DFT results

r²SCAN predicts that Nb$_{3}$Si(PO$_{4}$)$_{6}$ (R3) has a 2p orbital population per O atom (occupied states) of 4.8 and a centroid of the occupied O 2p PDOS (E$_{VBM}$ = 0) of -6.25 eV. r²SCAN predicts that CaAlSi (P6$_{3}$/mmc) has a reflectance (λ = 450 nm) of 44 %, a reflectance (λ = 550 nm) of 41 %, a reflectance (λ = 633 nm) of 44 % and a reflectance (λ = 650 nm) of 44 %. r2SCAN+U+rVV10 predicts that MnTiCl$_{6}$ (P$\bar{3}$1m) has an ab-plane hole mass of 7.9 m_0 and a hole eff. mass (c direction) of 29 m_0. r2SCAN+U predicts that LiVP2O7 (P21) has a valence-band hole effective mass at an angle of 3° to a of 6.3 m_0, a hole effective mass along [010] of 14 m_0 and a hole effective mass at 3° from the normal to the ab plane of 21 m_0. r2SCAN+rVV10 gives Cs$_{4}$CdBi$_{2}$ (R$\bar{3}$m) a calculated spin-orbit-corrected direct band-gap energy of 0.53 eV. r2SCAN+rVV10 predicts that C$_{11}$H$_{18}$Cl$_{2}$N$_{4}$OZn (P$\bar{1}$) has a 2p orbital population per C atom (occupied states) of 2.8, a centroid of the occupied C 2p PDOS (E$_{VBM}$ = 0) of -4.45 eV, a 2p orbital population per O atom (occupied states) of 5.0, a centroid of the occupied O 2p PDOS (E$_{VBM}$ = 0) of -4.45 eV, a 3p orbital population per Cl atom (occupied states) of 5.7 and a centroid of the occupied Cl 3p PDOS (E$_{VBM}$ = 0) of -1.44 eV. r²SCAN gives Cu$_{8}$Zn$_{2}$Al (Immm) a maximum ρλ over the transport axes of 8.88 ×10⁻¹⁶ Ω m². r²SCAN gives In$_{5}$Ga$_{5}$Bi (P$\bar{6}$m2) a colour parameter L* of 92, an a* (CIELAB colour) of 0.00, a colour coordinate b* of -1 and a chroma (C*$_{ab}$) of 1.